{"formula": "interstitial H near the interface of pseudomorphic Si0.5Ge0.5 on Si(001)", "case": "8.1 Å into the Si0.5Ge0.5 from interface 1, bonded to 1 Ge + 1 Si at charge +1, bonded to 1 Si at charge -1", "xc": "DFT-HSE06", "remark": "one site in one model; shallow levels aren't counted", "stable charge state at the VBM of Si0.5Ge0.5 [e]": 1, "q(EF = E_CBM), Si0.5Ge0.5 [e]": -1}
{"formula": "unsaturated Si bond on an Si atom bonded to one Ge, one O and one Si near the interface of HfO2/SiO2 on Si0.5Ge0.5(001) with the in-plane lattice constant of Si", "case": "0.4 Å into the Si0.5Ge0.5 from interface 4, the lower (001) face of Si0.5Ge0.5 against SiO2", "xc": "HISS", "remark": "one site in one model; shallow levels aren't counted", "stable charge state at the VBM of Si0.5Ge0.5 [e]": 0.00, "q(EF = E_CBM), Si0.5Ge0.5 [e]": -1}
{"formula": "interstitial H near the interface of SiO2 on Si0.5Ge0.5(001) strained to Si", "case": "1.8 Å into the amorphous SiO2 from interface 1, bonded to 1 Si at charge +1, bonded to 1 Si at charge -1", "xc": "DFT-r2SCAN", "remark": "one site in one model; shallow levels aren't counted", "stable charge state at the VBM of Si0.5Ge0.5 [e]": 0.00, "q(EF = E_CBM), Si0.5Ge0.5 [e]": -1}